formula; symmetry; system; method; elastic modulus C44 [GPa]; isotropic Poisson ratio (VRH); longitudinal wave velocity of the polycrystalline aggregate [km/s]; polycrystalline shear wave velocity [km/s]; Debye temperature (elastic) [K]
magnesium hafnium carbide MgHf2C; R3m, no. 160; on the lattice of MgTi2C; SevenNet-0 (machine-learned potential); 27.65; 0.364; 3.988; 1.845; 248.7
intermetallic CaCuBi; P4/nmm, no. 129; -; PET-OMat-S (machine-learned potential); 17.82; 0.293; 3.207; 1.734; 197.2
zirconium silver germanide ZrAgGe; P4/nmm, no. 129; -; MACE-MPA-0 (machine-learned potential); 48.41; 0.299; 4.963; 2.659; 333.4
ordered LaCd0.5Zn0.5SbO; P-4m2, no. 115; -; MACE-MPA-0 (machine-learned potential); 23.33; 0.322; 3.853; 1.976; 233.8